First-principles data

At the B2GP-PLYP-D3(BJ)//ωB97X-D3(BJ) level, e + Rh(PF3)4 → PF3 + Rh(PF3)3+ + 2e (dissociative ionization, gas phase) (remark: not checked against measurements) shows a thermochemical threshold at 0 K of 8.90 eV.

According to r2SCAN ΔSCF on r2SCAN+rVV10 geometries, a C atom (in C2H4O; bonded to H, O and C, and to O of the surface) of reacted MeCHO (inserted into a surface Si-O bond) on amorphous SiO2 surface at a coverage of 4.1 OH per nm² (coverage 0.69 per nm²) (remark: its lab check passed, but had no case like this; one small patch, and a learned potential made the glass; the surface is metastable, as it has a lower form; other products may be lower) has a C 1s binding energy (referenced to the vacuum level of the adsorbate-free surface, calibrated to one measured line) of 294.12 eV.

According to RPBE, symmetric [1-210] tilt GB on the (10-12) plane in hcp Re (remark: the same calculation in r2SCAN missed its lab check) has a σ_GB (grain boundary energy) of 0.640 J/m2.

At the ωB97M-V//ωB97X-D3(BJ) level, F⁺ fragment ion production via e⁻ + TiF2(NH2) → TiF(NH2) + F⁺ + 2e⁻ in the gas phase (remark: not checked against measurements) shows a thermochemical threshold at 0 K of 23.89 eV.

According to HSE06 (partly with r2SCAN force constants) + T-matrix and Boltzmann transport, substitutional Ni on the Ga site in β-gallium sesquioxide (octahedral Ga site, charge -1, 2 unpaired electrons, no free-carrier scattering, 1e20 defects/cm³, averaged over directions) (remark: the same calculation in r2SCAN missed its lab check on dopants that give free carriers; the defect's scattering is probably a little low; leaves out scattering by the defect's spin or reorientation) has a lattice thermal conductivity at 300 K with a boundary scattering length of 20 nm of 5.49 W/m·K, a lattice thermal conductivity at 300 K with a boundary scattering length of 100 nm of 8.80 W/m·K and a lattice thermal conductivity at 300 K with a boundary scattering length of 1000 nm of 13.2 W/m·K.

According to transition-state theory on r2SCAN+rVV10 (no better than guessing on published processes), the initial uptake of tetrakis(dimethylamido)hafnium after the inhibitor aniline (100 Pa; a full layer wherever it stays) on bare W(110) versus 4H-SiC(0001), with one OH on each top Si atom (precursor at 10 Pa) (remark: this method missed its lab check on sticking probabilities; first steps on ideal surfaces, not a film's selectivity; this approach missed its lab check on selectivity; uptake on W(110) is rough; uptake on hydroxylated SiC may be too high) has a lg of the uptake rate on W(110) relative to that on hydroxylated SiC, at 150 °C of -3.9, a lg of the uptake rate on W(110) relative to that on hydroxylated SiC, at 250 °C of -4.8 and a lg of the uptake rate on W(110) relative to that on hydroxylated SiC, at 350 °C of -4.1.

At the r2SCAN meta-GGA level, an added boron atom in amorphous Ta2N (in one cell, at the highest saddle of the easiest endless path, with nearby atoms N 1.61, Ta 2.30, Ta 2.39, Ta 2.49, Ta 2.67, Ta 2.68 Å away, without zero-point energy) (remark: not checked against measurements; for H in metallic glasses such barriers are mostly above the measured ones; a learned potential made the glass) shows an activation energy of permeation (per atom, from α-rhombohedral B) of 1.53 eV and an E_a,diff of 3.27 eV.

At the r2SCAN+rVV10 level, the reaction Ru(cymene)(chd) → C16H21Ru* + H* (by C-H scission; Ru(cymene)(chd) = (1,3-cyclohexadiene)(p-cymene)ruthenium) on bare Ru(0001) surface (1.01 nm² cell) (remark: crowded by its periodic images) shows a Bader net atomic charge of the reacting C at the saddle point of -0.22 e and a Bader net atomic charge of the reacting H at the saddle point of 0.00 e.

According to DFT (PBEsol), cubic RuAl (ruthenium monoaluminide) in Pm-3m (under a constant hydrostatic pressure of 8 GPa, in shear on (110) along [001], other stresses relaxed, stress and strain counted from the hydrostatic state) (remark: past the first instability in r2SCAN) has a true shear stress at a shear strain of 21% of 21.0 GPa, a true shear stress at a shear strain of 24.5% of 21.1 GPa and a true shear stress at a shear strain of 28% of 20.7 GPa.

At the optB88-vdW//rev-vdW-DF2 level, adsorbed MoO2Br on Si-terminated Mo3Si(110) (remark: the same calculation in rev-vdW-DF2 missed its lab check) shows an E_ads (negative if bound) of -4.36 eV and an E_form using solid Mo and HBr, H2O and H2 gases as references of -2.96 eV.

According to r2SCAN meta-GGA, a pair made of interstitial H and substitutional C on the Si site in beta-trisilicon tetranitride (charge +1, C1 symmetry, local vibrational mode: the 2nd highest of 5, mainly a stretch of N-C) has a H→D isotope shift of the defect's harmonic vibrational frequency of -4.3 cm⁻¹, a ratio of harmonic wavenumbers before and after replacing the H atom in the defect with deuterium of 1.003, a harmonic vibrational frequency shift on substituting ¹³C for the defect's ¹²C of -28.5 cm⁻¹ and a ν_harm(¹⁵N) − ν_harm(¹⁴N) for substitution of one N at a distance of 1.37 Å from the defect C of -9.1 cm⁻¹.

At the DFT (PBEsol) level, randomly distributed substitutional P on W sites in cubic W (wolfram) in Im-3m (6.0 per 100 lattice sites) shows an atomic RMSD from ideal lattice sites of 0.05 angstrom and a largest principal strain against the perfect crystal at equal volume (in any cell, uncertain by up to 2 points) of 0.2 %.

At the HSE06 on r2SCAN+rVV10 geometries level, a free-standing (110) slab of polar orthorhombic (Pca21) ZrO2 with 8 cation layers (polar axis c, at +1.5% biaxial strain, bare) (remark: not checked against measurements; the k-mesh can miss a band edge) shows an energy from the valence band maximum to the vacuum level (average of both surfaces) of 6.64 eV, an electron affinity averaged over both surfaces of 1.50 eV and a computed band gap (counting any surface states) of 5.2 eV.

According to r2SCAN meta-GGA, Ni substituting for Si at the metastable form of the coincidence interface of Si-terminated NiSi2(111) with O-terminated α-quartz SiO2(0001) (one antisite atom per 0.88 nm², matched at 7:4 surface cells, rotated by 19.1°, SiO2 strained by 2.4% and 2.4%) (remark: not checked against measurements; an idealized interface, with no sites tried inside the SiO2; the partner has distorted; the clean interface may be only metastable) has a solute binding energy at the most stable site relative to a substitutional site in bulk NiSi2, negative if bound of 1.07 eV.

At the HSE06 on r2SCAN geometries level, an O atom (bonded to 3 In and 1 Ga; 2.92 Å from the defect) at an O vacancy holding two H (charge 0; as two H on metals; the missing O was bonded to 2 In, 1 Ga and 1 Zn; nearest metals Ga at 1.8 Å, In at 2.2 Å, In at 2.3 Å, Zn at 2.3 Å and In at 3.6 Å) in a-InGaZnO4 obtained at a quenching rate of 270 K ps⁻¹ (remark: such values missed their lab check; a learned potential made the glass) shows a C_Q (e²qQ/h) of ¹⁷O of 1.93 MHz.

At the HSE06 hybrid DFT level, an O vacancy with added N near the interface of amorphous Al2O3 on amorphous InGa3Zn2O8 (0.3 Å into the amorphous InGa3Zn2O8 from interface 1) (remark: one site in one model) shows a total spin magnetization in charge state +3 of 2 μ_B, a d(N–O), shortest bond of the N atom, q = +3 of 1.233 angstrom, a Q(N) from IAO analysis, charge state +3 of -0.25 e and a largest local magnetic moment by Hirshfeld analysis, on N, charge state +3 of 1.05 μ_B.

At the ωB97M-V//PBE0-D3(BJ) level, the gas-phase reaction BH2F → BH2 + F (remark: not checked against measurements) shows a bond dissociation enthalpy (BDE) at 298 K of 711.2 kJ/mol, a free energy change ΔG for the reaction at 298 K, 1 bar of 672 kJ/mol, a free energy change ΔG for the reaction at 500 K, 1 bar of 645 kJ/mol and a free energy change ΔG for the reaction at 700 K, 1 bar of 617 kJ/mol.

At the r2SCAN+rVV10 level, octafluorocyclobutane adsorbed on bare Ir(111) (coverage 0.98 per nm², intact) shows a surface distortion energy of 0.00 eV, a deformation energy of the adsorbate of 0.01 eV, an interaction energy (E_int) of the distorted fragments, adsorbate and surface of -0.47 eV and a non-local van der Waals contribution to the adsorption energy of -0.39 eV.

At the r2SCAN meta-GGA level, an O atom (bonded to 1 In, 1 Ga and 1 Zn; 3.97 Å from the defect) at an O vacancy holding one H (charge +1; as H on metal; the missing O was bonded to 1 Ga and 2 Zn; nearest metals Ga at 1.9 Å, Zn at 2.0 Å, Zn at 2.8 Å, Zn at 3.0 Å and Zn at 3.3 Å) in amorphous In-Ga-Zn oxide (In:Ga:Zn = 2:1:1) (remark: not checked against measurements; a learned potential made the glass; without the cell's charged background, about 0.2 eV higher per unit of positive charge; with the core hole its sign may differ) shows a ΔE_B(O 1s, initial state) with respect to the pristine-film O average of -0.39 eV and an initial-state O 1s core-level binding energy shift relative to the same atom in the defect-free structure of -0.27 eV.

At the r2SCAN meta-GGA level, InP in F-43m (in shear on (110) along [1-10], other stresses relaxed) shows a strain normal to the shear plane at 1.4% shear strain of 0.0 %, a strain normal to the shear plane at 3.5% shear strain of -0.1 %, a strain normal to the shear plane at 7% shear strain of -0.3 %, a strain normal to the shear plane at 10.5% shear strain of -0.7 %, a strain normal to the shear plane at 14% shear strain of -1.2 % and a strain normal to the shear plane at 17.5% shear strain of -1.8 %.

At the PBEsol on r2SCAN+rVV10 geometries level, a free-standing (100) film of 6 cation layers cut from polar orthorhombic (Pca21) HfO2 (polar axis c, with 1 HCl taken up on each face per 25 Å² cell) (remark: not checked against measurements; sensitive to the arrangement of H) shows a vacuum-level difference ΔE_vac between the two sides (absolute value) of 0.00 eV.

At the LAK on r2SCAN geometries level, an O atom (bonded to 2 In and 1 Ga; 3.73 Å from the defect) at an O vacancy (charge 0; the missing O was bonded to 1 In and 2 Ga; nearest metals Ga at 2.0 Å, In at 2.0 Å, Ga at 2.7 Å, Ga at 3.2 Å and In at 3.5 Å) in amorphous indium gallium oxide with an atomic In:Ga ratio of 3:1 (remark: such values missed their lab check; a learned potential made the glass) shows a C_Q (e²qQ/h) of ¹⁷O of 4.22 MHz.

According to r2SCAN-D4//ωB97X-D3(BJ), the gas-phase DEA channel Zr(NCO)4 + e⁻ → Zr(NCO)3⁻ + NCO (remark: not checked against measurements; a ground state's spin is unsure) has a thermochemical threshold at 0 K of 3.68 eV.

At the r2SCAN + T-matrix level, substitutional Ag on the Si site in 3C-carborundum in F-43m (neutral, 3 unpaired electrons) (remark: not checked against measurements; leaves out scattering by the defect's spin or reorientation) shows a resonant frequency of phonon–defect scattering of 3.8 THz.

At the harmonic transition-state theory on optB88-vdW//rev-vdW-DF2 level, the reaction Rh(cod)(Cp)* + O* → Rh(cyclo[CCH2CH2CHCHCH2CH2CH])(Cp)* + OH* on Rh(211) (cod: 1,5-cyclooctadiene) (remark: the same calculation in rev-vdW-DF2 missed its lab check on barriers) shows a log10 of the forward rate constant in site⁻¹ s⁻¹ at 200 °C and unit coverages of 6.4, a log10 of the forward rate constant in site⁻¹ s⁻¹ at 300 °C and unit coverages of 7.5, a log10 of the forward rate constant in site⁻¹ s⁻¹ at 400 °C and unit coverages of 8.2 and a log10 k_b (s⁻¹ per site, unit coverages) at 300 °C of -7.3.

According to BEEF-vdW on rescaled rev-vdW-DF2 geometries, Ta-doped Mo(110) (one substitutional dopant, site 4.4 Å below the surface) (remark: the same calculation in rev-vdW-DF2 missed its lab check on pure metals) has a substitution energy of Ta for Mo relative to bulk Ta and bulk Mo of -0.54 eV.

At the r2SCAN+rVV10 level, H2 adsorbed on amorphous TiO2 with 4.1 OH per nm², carrying the product of O-H* + MoCl5 → O-MoCl4* + HCl (1.46 nm² cell) (remark: one patch of a glass that a learned potential made) shows a nearest-neighbor distance from the molecule's H to surface Ti of 2.66 angstrom and a net Bader charge of the adsorbed molecule of 0.01 e.

At the ωB97M-V/C-PCM//B3LYP-D4 with no outer waters level, the aqueous equilibrium [CoF3(H2O)2]⁻ + F⁻ ⇌ [CoF4]²⁻ + 2 H2O (remark: the same calculation in ωB97M-V/SMD missed its lab check) shows a binding constant expressed as log10 K at 25 °C of 10.2.

According to HSE06 hybrid DFT, orthorhombic CaPtSb in Pnma (r2SCAN structure, axes b < a < c) has a resistivity–mean free path product for transport along a, constant-λ approximation of 25.9 ×10⁻¹⁶ Ω m², a resistivity–mean free path product for transport along b, constant-λ approximation of 12.8 ×10⁻¹⁶ Ω m², a ρλ along the c axis at constant λ of 24.4 ×10⁻¹⁶ Ω m² and a ρ_0λ from the directionally averaged conductivity in the constant-mean-free-path approximation of 19.0 ×10⁻¹⁶ Ω m².

According to r2SCAN+rVV10, m-phase ZrO2 (P21/c), Ge dopant at 6.25% of cation sites, non-charge-compensated O vacancies at 3.12% of O sites (stress-free, one quasi-random Zr30Ge2O62 cell) has a Born effective charge Z* of Ge (average) of 2.86 e, a Born effective charge Z* of Zr (average) of 5.31 e and a Born effective charge Z* of O (average) of -2.66 e.

According to rev-vdW-DF2, substitutional N at the Ir site 0.3 Å below the Al/Ir-terminated IrAl(110) surface (N relaxes off the site) (remark: this method missed its lab check on pure metals) has a reaction energy of N-for-Ir substitution by NH3 gas, with 3/2 H2(g) and solid Ir as by-products of 2.79 eV and a seg. energy (ref. like site at depth 4.4 Å, negative favors this site) of -0.84 eV.

At the r2SCAN-D4//ωB97X-D3(BJ) level, the gas-phase dissociative electron attachment e⁻ + Ta(GeH3)Cl4 → Ta(GeH3)Cl3 + Cl⁻ (remark: not checked against measurements) shows a thermochemical threshold at 0 K of 0.41 eV.